Simulation summary

compound, method, relaxation volume of the pair [Å³]
ballistically displaced Hg in GaSb subjected to −1% strain, DFT-PBEsol, -14.9